Task: estimate the BLYP result for orthorhombic Nb2VN3 [Immm].
Answer: density of states within about 0.2 eV of the Fermi level 0.595 states/eV per atom, spin polarisation near the Fermi level 37.14 % and largest spin moment on one atom 1.606 μB

Q: What does PET-OMat-S (machine-learned potential) give for orthorhombic Cu4In3Sn [Pmm2] (uniaxial strain ε = +2% along [100])?
A: The energy relative to the unstrained cell is 1.278 meV/atom and the uniaxial stress, positive in tension is 1.008 GPa.

Q: What does revTPSS give for orthorhombic ordered CsTlBr1.5Cl1.5 [Fmm2]?
A: The volume is 38.1 Å³/atom.

Task: estimate the PBEsol result for trigonal Al6N5P [P3m1] (remark: without LO-TO splitting).
Answer: highest zone-center phonon frequency 789 cm-1